When a 2D form of SnSSe (C2/c) (1L nanosheet) is calculated with LDA, the orientationally averaged effective hole mass (harmonic average) is 0.601 m_0.
We ran r2SCAN on InGa4P4As (R3m) and found that its orientationally averaged effective hole mass (harmonic average) is 0.220 m_0.
We ran rVV10 on Ge₃AsP₂ (C2/m) and found that its orientationally averaged effective hole mass (harmonic average) is 0.273 m_0, its GH is 25.55 GPa, its VRH Young's modulus is 61.95 GPa and its ν (Hill average) is 0.212.
When MoSeTe (Pnnm) is calculated with r2SCAN+D3(BJ), the orientationally averaged effective hole mass (harmonic average) is 1.168 m_0.
We ran GLLB-SC on ordered Sn₀.₂₅Ge₀.₇₅Se₂ (C2) and found that its orientationally averaged effective hole mass (harmonic average) is 0.606 m_0.
We ran r2SCAN+D3(BJ)-ATM on MgSi₂O₅ (Cmcm) and found that its orientationally averaged effective hole mass (harmonic average) is 2.777 m_0.
We ran rVV10 on GeO (Imm2) (remark: doubtful) and found that its orientationally averaged effective hole mass (harmonic average) is 0.827 m_0.
We ran MS0 on ordered In₀.₆Al₀.₄P (C2) and found that its orientationally averaged effective hole mass (harmonic average) is 0.290 m_0.
When MgAs₂ (Pna2₁) is calculated with vdW-DF-cx, the orientationally averaged effective hole mass (harmonic average) is 0.807 m_0.
When Ba₈SiGeBr₈ (P1̄) is calculated with PBEsol (remark: doubtful: the gap is so narrow that the bands may be inverted), the orientationally averaged effective hole mass (harmonic average) is 0.714 m_0.
When Hg2Zn3CdS2Se4 (P1) is calculated with LDA (remark: doubtful: the gap is so narrow that the bands may be inverted), the orientationally averaged effective hole mass (harmonic average) is 0.096 m_0.
We ran SCAN+rVV10 on Ga₂SiGeO₆ (P31m) and found that its orientationally averaged effective hole mass (harmonic average) is 1.009 m_0 and its GaGeO₃–GaSiO₃ mixing energy (P3̄1m endmembers as reference) is -13.05 meV/atom.
When RbHgBiBr₆ (P312) is calculated with LDA (remark: doubtful), the orientationally averaged effective hole mass (harmonic average) is 3.279 m_0.
We ran r2SCAN on BeHg₃S₄ (Amm2) and found that its orientationally averaged effective hole mass (harmonic average) is 0.215 m_0.
We ran r2SCAN+D4 on BeMg2Te2Se (Cm) and found that its orientationally averaged effective hole mass (harmonic average) is 0.506 m_0.
When a 2D form of GeBiTe₃ (P3̄1m) (1L nanosheet) is calculated with LDA, the orientationally averaged effective hole mass (harmonic average) is 0.690 m_0.